Computed values

| formula | space group | system | theory | remark | smallest-magnitude principal value of the ¹¹B hyperfine tensor [MHz] | boron-11 HFC principal value (second largest in magnitude) [MHz] | ¹¹B hyperfine tensor eigenvalue of largest magnitude [MHz] | core polarisation term of the ¹¹B isotropic HFCC [MHz] |
|---|---|---|---|---|---|---|---|---|
| boron nitride (BN) | #216 | vacancy on the nitrogen sublattice complexed with a magnesium-for-boron substitution, charge -1, spin 1/2, about Cs symmetry, nucleus: B with 4 N at 1.56 Å, 2.46 Å from the atom with the most spin | HSE06 | in a test radical the isotropic part was over 25% off the all-electron value | 11.6 | 12.4 | 15.9 | -0.91 |